{"compound": "HfZrO4", "space_group": "Pc", "system": "La on Zr's site next to Ti on Hf's site, polar orthorhombic phase, Hf and Zr in alternate (001) planes, charge 0, spin 1/2, about C1 symmetry, nucleus: Zr with 7 O at 2.03 to 2.29 Å, 2.17 Å from the atom with the most spin", "method": "HSE06", "remark": "a lower, rearranged state exists", "quadrupole interaction constant eQV_zz/h for zirconium-91 [MHz]": 34.9, "quadrupolar asymmetry parameter ηQ": 0.23, "spin density integrated over the atom's Voronoi cell [electrons]": -0.016, "s-orbital spin population in the atom's PAW sphere [electrons]": -0.003, "PAW-sphere p spin population of the atom [electrons]": -0.001, "Nd↑ − Nd↓ in the atom's PAW sphere [electrons]": -0.011}
{"compound": "monoclinic ZrO2", "space_group": "P21/c", "system": "chlorine substituting for oxygen next to nitrogen substituting for oxygen, charge +3, spin 1/2, on the O site with 3 Zr at a mean 2.09 Å and the O site with 3 Zr at a mean 2.09 Å, about C1 symmetry, nucleus: Zr with 7 O at 2.07 to 2.29 Å, 3.02 Å from the atom with the most spin", "method": "HSE06", "quadrupole interaction constant eQV_zz/h for zirconium-91 [MHz]": -41.2, "quadrupolar asymmetry parameter ηQ": 0.10, "spin density integrated over the atom's Voronoi cell [electrons]": 0.006, "s-orbital spin population in the atom's PAW sphere [electrons]": 0.002, "PAW-sphere p spin population of the atom [electrons]": 0.001, "Nd↑ − Nd↓ in the atom's PAW sphere [electrons]": 0.003}